Simulation summary

Task: estimate the DFT-r2SCAN result for Mo substituting for Al at the Σ3 (112)[1-10] symmetric tilt grain boundary in CsCl-type RuAl (2.29 solute atoms per nm²).
Answer: shortest Mo–Ru interatomic distance 2.54 angstrom, shortest Mo–Al interatomic distance 3.00 angstrom, Q_Bader of solute Mo 0.83 e and dilation normal to the GB plane relative to the clean GB 0.05 angstrom

Task: estimate the DFT-r2SCAN result for Mo at the (11-24)[1-100] symmetric tilt grain boundary in hcp Ru (substituting for Ru, 3.1 solute atoms per nm²).
Answer: shortest Mo–Ru interatomic distance 2.59 angstrom, Q_Bader of solute Mo 0.84 e and dilation normal to the GB plane relative to the clean GB 0.01 angstrom